Computed values

EuSm2Se4 [I-42d] by PBE+U → lattice parameter a 8.976 Å, c-axis length 8.948 Å
B1 strontium telluride, (001) in-plane biaxial strain of +0.8% by MACE-MPA-0 (machine-learned potential) (remark: without LO-TO splitting) → highest Γ-point phonon frequency 112 1/cm
In4AlGaSe3S3 [Cm], +2% biaxial strain in the (001) plane by PBE+D3(BJ) → cell volume per atom 24 Å³ per atom
Mg14AgSb [P-6m2] by SevenNet-l3i5 (machine-learned potential) → formation enthalpy 0.0 eV per atom
Zr4Ge3Sn [P3m1], +2.4% biaxial strain in the (0001) plane by PBEsol → lattice parameter a 3.654 Å, c-axis length 15.17 Å, density 6.640 g/cm³, ⟨d_NN⟩ 2.702 Å, minimum distance from Zr to its nearest neighbors 2.722 Å, maximum distance from Zr to its first-shell neighbors 3.654 Å
zinc-blende SiGe [F-43m] by GFN1-xTB (tight binding) → bulk modulus K 76 GPa
HfZr4CN4 [R-3m] by MACE-MPA-0 (machine-learned potential) → lowest Γ-point phonon frequency excluding acoustic modes (imaginary reported as negative) 79.94 1/cm
LuYAl2O6 [R32] by r2SCAN → electron band mass 1.22 mₑ